Calculated properties

Q: What does PBEsol give for Sr2ZrRuO6 (space group C2/m) (+0.75% strain applied along the [100] axis)?
A: The DOS within ~0.2 eV of EF is 0.259 states/eV per atom, the spin polarisation of the electronic states near the Fermi level is -94.93 %, the largest atomic spin magnetic moment is 1.065 μ_B, the elastic strain energy is 0.418 meV atom⁻¹ and the σ (uniaxial, tension positive) is 1.462 GPa.

Q: What does PBE give for Sn3GeSi2N8 (space group Pm) (biaxially strained by +1.5% in the (100) plane)?
A: The a is 8.305 Å, the unit cell dimension b is 3.255 Å, the unit cell dimension c is 8.519 Å, the calculated density is 4.976 g cm⁻³, the average nearest-neighbour interatomic distance is 1.859 Å and the minimum distance from Sn to its nearest neighbors is 1.990 Å.

Q: What does PBEsol give for NbSiC2 (space group P3m1) (P3m1-type order, 12% pairs of dissimilar atoms)?
A: The DOS within ~0.4 eV of EF is 0.246 states/eV per atom and the energy relative to the P3m1 ordering with 25% unlike pairs is -44.08 meV atom⁻¹.

Task: estimate the MACE-MPA-0 (machine-learned potential) result for Fe3Rh (space group R-3m).
Answer: enthalpy of formation 0.0 eV atom⁻¹